Calculated properties

formula, space group, case, functional, remark, formation energy [eV per atom], expt.
copper bismuth oxide (CuBiO₃), "R3̄c, No. 167", -, GGA-PBEsol, doubtful: it includes the strain energy of another functional's geometry, -0.7, -
Ga₂Al₃Sb₂As₃, "R3m, No. 160", -, PET-MAD-S 1.6 (machine-learned potential), -, -0.4, -
FeGa2, P4/mmm, -, RPBE, -, -0.1, -
hafnium zirconium tantalum silicide (Hf₄ZrTa₅Si₆), "P3, No. 143", -, GGA-PBE, doubtful: it includes the strain energy of another functional's geometry, -0.6, -
lanthanum indium nitride (LaInN₂), "P4/mmm, No. 123", -, PET-OMat-S (machine-learned potential), -, -0.4, -
titanium platinum cobalt silicide (Ti₄Pt₃CoSi₈), "Pm, No. 6", -, r²SCAN, -, -0.5, -
lithium niobium sulfide (Li₃NbS₄), "P4̄3m, No. 215", -, GGA-PBE, -, -1.2, -
barium titanium tin oxide (BaTi₂SnO₆), "P4/mmm, No. 123", -, GGA-PBEsol, -, -2.8, -
hafnium tin sulfide (HfSnS₄), "I4̄, No. 82", -, GGA-PBE, -, -0.8, -
Hf₂Si₄CGe₅, "P3m1, No. 156", -, revPBE, doubtful: it includes the strain energy of another functional's geometry, 0.3, -
Mg6S3Te2Se, P31m, -, GGA-PBEsol, doubtful: it includes the strain energy of another functional's geometry, -1.1, -
silver cadmium aluminum telluride (AgCd₂AlTe₄), "Amm2, No. 38", -, r²SCAN, -, -0.5, -
ZnSiP₂ (zinc silicon diphosphide), "P3m1, No. 156", -, PET-MAD-S 1.6 (machine-learned potential), -, -0.3, ZnSiP2 (I-42d): formation enthalpy = -123.9 kJ/mol
Mg₂CrAs₂O₉, "Iba2, No. 45", -, PBE+U, -, -2.2, -
Li2RhInO4, P-3m1, -, AM05, -, -1.3, -
ordered MgS₀.₅Se₀.₅, "R3̄m, No. 166", -, GGA-PBEsol, -, -1.4, -
rocksalt vanadium(III) nitride, "Fm3̄m, No. 225", -, GGA-PBEsol, -, -1.1, "formation enthalpy = -52 kcal/mol, or -1.13 eV/atom (298 K)"
SrLi2Si2, I4/mmm, -, PET-OMat-S (machine-learned potential), -, -0.3, -
barium strontium titanium oxide (Ba₂SrTi₃O₉), "Pmm2, No. 25", -, MACE-MPA-0 (machine-learned potential), -, -3.3, -
intermetallic LaYOsMg, "F4̄3m, No. 216", -, GGA-PBE, -, 0.1, -
HfSiN₂O, "Cc, No. 9", -, GGA-PBEsol, -, -1.9, -
Ca₄CI₄, "I4/mmm, No. 139", -, GGA-PBEsol, -, -1.1, -
YScInN3, C2/m, C2/m order with 57% unlike pairs, SevenNet-0 (machine-learned potential), -, -1.1, -
Cs6Mn2O7, P21/c, -, PBE+U, -, -1.7, -
Al₂AsSbO₈, "P222, No. 16", -, PBE+D3, doubtful: it includes the strain energy of another functional's geometry, -1.5, -
ordered Ge₀.₈₇₅Sn₀.₁₂₅, "Cm, No. 8", -, r²SCAN, doubtful: it includes the strain energy of another functional's geometry, 0.1, -
CdGeSb₂Te₅, "P3m1, No. 156", -, rev-vdW-DF2, -, -0.2, -
zirconium titanium nitride (ZrTi₂N₃), "Immm, No. 71", -, PET-OMat-S (machine-learned potential), -, -1.7, -
Mg2Ag3In3, P-6m2, -, GGA-PBEsol, doubtful: it includes the strain energy of another functional's geometry, -0.1, -
zirconium nitride (Zr₃N), "R3̄c, No. 167", -, DFT-LDA, doubtful: it includes the strain energy of another functional's geometry, -1.1, -
V4N, Pm-3m, -, SevenNet-0 (machine-learned potential), -, -0.6, -
lead titanium hafnium oxide (Pb₂TiHfO₆), "P4/mmm, No. 123", -, r²SCAN, -, -2.7, -